{"formula": "monoclinic Pr₂Ta₂O₇Cl₂(100) surface", "sg": "C2/m, #12", "case": "Cl (out of OCl) termination above Pr, O (out of OCl) and O", "xc": "r²SCAN", "remark": "4f levels left out", "direction-averaged surface stress (tensile positive) [N/m]": 1.0}
{"formula": "YRh4Ga2Al", "sg": "R-3m", "case": "(0001) surface, ending in half a plane of Y over Rh", "xc": "r²SCAN", "direction-averaged surface stress (tensile positive) [N/m]": 2.9}
{"formula": "Cu4TiTe4", "sg": "I-42m", "case": "(001) surface, ending in Cu over 2 Te", "xc": "r²SCAN", "direction-averaged surface stress (tensile positive) [N/m]": -0.1}
{"formula": "tetragonal Sc₂PdCu(102) surface", "sg": "P4/mmm, #123", "case": "Sc₂PdCu termination above Sc₂PdCu", "xc": "r²SCAN", "direction-averaged surface stress (tensile positive) [N/m]": 1.3}
{"formula": "orthorhombic Sc₅In₂Te₂(110) surface", "sg": "Cmce, #64", "case": "a half-occupied layer of Sc termination above Sc and In", "xc": "r²SCAN", "direction-averaged surface stress (tensile positive) [N/m]": 1.1}
{"formula": "ScAg4", "sg": "I4/m", "case": "(121) surface, ending in ScAg4 over ScAg4", "xc": "r²SCAN", "direction-averaged surface stress (tensile positive) [N/m]": 1.2}
{"formula": "orthorhombic LaRh₃Si₂(110) surface", "sg": "Imma, #74", "case": "a half-occupied layer of Rh termination above Si", "xc": "r²SCAN", "direction-averaged surface stress (tensile positive) [N/m]": 1.2}
{"formula": "tetragonal Co₄Ga(101) surface", "sg": "I4/m, #87", "case": "a half-occupied layer of Ga termination above Co", "xc": "r²SCAN", "direction-averaged surface stress (tensile positive) [N/m]": 2.2}
{"formula": "orthorhombic MoSi₂(001) surface", "sg": "Pnma, #62", "case": "Mo termination above Si", "xc": "r²SCAN", "direction-averaged surface stress (tensile positive) [N/m]": 0.6}
{"formula": "BaPd2SnBi", "sg": "P21/m", "case": "(100) surface, ending in Pd over BaBi", "xc": "r2SCAN+rVV10", "direction-averaged surface stress (tensile positive) [N/m]": 0.9}
{"formula": "orthorhombic Sc₄As₃Se(201) surface", "sg": "Cmmm, #65", "case": "Sc₄As₃Se termination above Sc₄As₃Se", "xc": "r²SCAN", "direction-averaged surface stress (tensile positive) [N/m]": 1.7}
{"formula": "TlCuSe", "sg": "P4/nmm", "case": "(101) surface, ending in Se over Cu", "xc": "r2SCAN+rVV10", "direction-averaged surface stress (tensile positive) [N/m]": 0.2}
{"formula": "monoclinic Ba₂Cu₃VS₆(001) surface", "sg": "C2/c, #15", "case": "Cu termination above S", "xc": "r²SCAN", "direction-averaged surface stress (tensile positive) [N/m]": -0.1}
{"formula": "orthorhombic YIrSi₂(103) surface", "sg": "Immm, #71", "case": "YSi₂ termination above 2 Si", "xc": "r²SCAN", "direction-averaged surface stress (tensile positive) [N/m]": 1.3}
{"formula": "triclinic AuP₁₀(100) surface", "sg": "P1̄, #2", "case": "2 P termination above 2 P and AuP", "xc": "r2SCAN+rVV10", "direction-averaged surface stress (tensile positive) [N/m]": -0.3}
{"formula": "Zr5Sn3S", "sg": "P63/mcm", "case": "(0001) surface, ending in half a plane of Zr2S over Zr3Sn3", "xc": "r²SCAN", "direction-averaged surface stress (tensile positive) [N/m]": 1.0}
{"formula": "β-CuSe(010) surface", "case": "Cu termination above a half-occupied layer of Se, 2 Cu and 2 Se", "xc": "r²SCAN", "direction-averaged surface stress (tensile positive) [N/m]": 0.4}
{"formula": "orthorhombic CoPd₅(010) surface", "sg": "Cmmm, #65", "case": "2 Pd termination above CoPd", "xc": "r²SCAN", "direction-averaged surface stress (tensile positive) [N/m]": 2.1}
{"formula": "orthorhombic Sc₆InS₄(100) surface", "sg": "Cmcm, #63", "case": "Sc₆InS₄ termination above Sc₆InS₄", "xc": "r²SCAN", "direction-averaged surface stress (tensile positive) [N/m]": 0.7}
{"formula": "trigonal Hf₂N₂S(0001) surface", "sg": "P3̄m1, #164", "case": "a half-occupied layer of S termination above Hf", "xc": "r²SCAN", "direction-averaged surface stress (tensile positive) [N/m]": -0.5}
{"formula": "LaIr2Ga2", "sg": "I4/mmm", "case": "(101) surface, ending in Ga over Ir", "xc": "r²SCAN", "direction-averaged surface stress (tensile positive) [N/m]": 0.9}
{"formula": "Chevrel-phase TbMo₆S₈(112̄0) surface", "case": "a half-occupied layer of S termination above a half-occupied layer of S and Mo", "xc": "r²SCAN", "direction-averaged surface stress (tensile positive) [N/m]": 1.2}
{"formula": "CeN", "sg": "Fm-3m", "case": "(111) surface, ending in half a plane of N over Ce", "xc": "r²SCAN", "direction-averaged surface stress (tensile positive) [N/m]": -1.1}
{"formula": "tetragonal ordered CoGa₀.₇₅Al₀.₂₅(110) surface", "sg": "P4/mmm, #123", "case": "Co₄Ga₃Al termination above Co₄Ga₃Al", "xc": "r²SCAN", "direction-averaged surface stress (tensile positive) [N/m]": 3.0}
{"formula": "TaCrP", "sg": "Pnma", "case": "(100) surface, ending in P over Cr", "xc": "r²SCAN", "direction-averaged surface stress (tensile positive) [N/m]": 3.1}
{"formula": "orthorhombic Cs₂Li₃GaO₄(001) surface", "sg": "Ibam, #72", "case": "a half-occupied layer of Cs termination above 2 O", "xc": "r²SCAN", "direction-averaged surface stress (tensile positive) [N/m]": 0.8}
{"formula": "orthorhombic Ba₂F₅(010) surface", "sg": "Ibam, #72", "case": "a half-occupied layer of F termination above F and Ba", "xc": "r²SCAN", "direction-averaged surface stress (tensile positive) [N/m]": 0.2}
{"formula": "MnCoP", "sg": "Pnma", "case": "(100) surface, ending in Mn over Co", "xc": "r²SCAN", "direction-averaged surface stress (tensile positive) [N/m]": -2.6}
{"formula": "AgCdGaTe3", "sg": "Cm", "case": "(010) surface, ending in AgCdGaTe3 over AgCdGaTe3", "xc": "r2SCAN+rVV10", "direction-averaged surface stress (tensile positive) [N/m]": 0.5}
{"formula": "tetragonal Ti₃As(100) surface", "sg": "P4₂/n, #86", "case": "Ti termination above As and Ti", "xc": "r²SCAN", "direction-averaged surface stress (tensile positive) [N/m]": 2.1}
{"formula": "tetragonal CrB(112) surface", "case": "B termination above Cr", "xc": "r²SCAN", "direction-averaged surface stress (tensile positive) [N/m]": 3.8}
{"formula": "orthorhombic ZrPtSi(001) surface", "sg": "Pnma, #62", "case": "Pt termination above Si", "xc": "r²SCAN", "direction-averaged surface stress (tensile positive) [N/m]": 1.7}